Computed values

monoclinic IrPt2NiSi4 (Pm); r2SCAN; formation energy from the elements -0.68 eV per atom
trigonal HgZnS2 (P3m1); LDA (remark: doubtful: it includes the strain energy of another functional's geometry); formation energy from the elements -0.55 eV per atom
ZnTe (P6422); PET-MAD-S 1.6 (machine-learned potential); formation energy from the elements -0.43 eV per atom [lab value: ZnTe (zincblende, F-43m): formation enthalpy = -120.5 kJ/mol (298 K)]
cubic Ca3PF3 (Pm-3m); PBEsol; formation energy from the elements -2.65 eV per atom
hexagonal BaSrZr2Se6 (P-6m2); PBEsol; formation energy from the elements -1.55 eV per atom
Cu2ZnO4 (I41/a); r2SCAN; formation energy from the elements -0.86 eV per atom
rhombohedral Fe3Co4 (R-3m); PET-OMat-S (machine-learned potential); formation energy from the elements 0.05 eV per atom
ZrTa2IrCo8 (Cm); PBE; formation energy from the elements -0.26 eV per atom
trigonal TiMoCN (P3m1); PBEsol; formation energy from the elements -0.69 eV per atom
rhombohedral Mo6NiSe8 (R-3); PBEsol; formation energy from the elements -0.45 eV per atom
hexagonal AuGaO2 (P6_3/mmc); MACE-MPA-0 (machine-learned potential); formation energy from the elements -1.28 eV per atom
monoclinic Hf2TiN3 (P2/m); PBEsol; formation energy from the elements -2.17 eV per atom
CsRbF2 (R-3m); PBE; formation energy from the elements -2.65 eV per atom
monoclinic SiCO4 (C2); PBE (remark: doubtful: it includes the strain energy of another functional's geometry); formation energy from the elements -1.83 eV per atom
rhombohedral In3Pb2Se2 (R-3m); PBE; formation energy from the elements -0.02 eV per atom
orthorhombic AuHg3O2 (Pmma); r2SCAN+rVV10 (remark: doubtful: it includes the strain energy of another functional's geometry); formation energy from the elements -0.13 eV per atom